DFT results

* parallel-plate capacitor of wurtzite-type GaN(0001) with both Cu(111) plates grounded, 8 cation layers thick, fcc Cu strained to match the film, abrupt interfaces, single domain: LDA on r²SCAN+rVV10 geometries (remark: not checked against measurements) E$_{⊥}$ in the film (normal to the film plane, negative if opposing P) 0.3 MV/cm
* parallel-plate capacitor of wurtzite-type Al$_{0.67}$Sc$_{0.33}$N(0001) with both Al(001) plates grounded, 8 cation monolayers, chemically ordered with zigzag rows of the minor cation, single-domain state, abrupt contacts to fcc Al strained onto the film: r²SCAN+rVV10 (remark: not checked against measurements; an electrode reconstructed) E$_{⊥}$ in the film (normal to the film plane, negative if opposing P) 3.7 MV/cm
* parallel-plate capacitor of wurtzite-type AlN(0001) with both Pd(110) plates grounded, 8 cation layers thick, fcc Pd strained to match the film, abrupt interfaces, single domain: PBEsol on r²SCAN+rVV10 geometries (remark: not checked against measurements) E$_{⊥}$ in the film (normal to the film plane, negative if opposing P) -4.7 MV/cm
* a shorted capacitor of polar (Pca21) Hf0.5Zr0.5O2 (001) between Ti-ended TiN(111) electrodes, 8 cation planes thick, ordered alloy, rock-salt TiN strained to fit the film, abrupt single-domain model, polarization counted from cubic fluorite, with 1/2 O removed for each outermost cation at its top interface, polarized toward the top interface: RPBE on r²SCAN+rVV10 geometries (remark: not checked against measurements; the film became distorted at an interface) E$_{⊥}$ in the film (normal to the film plane, negative if opposing P) -1.1 MV/cm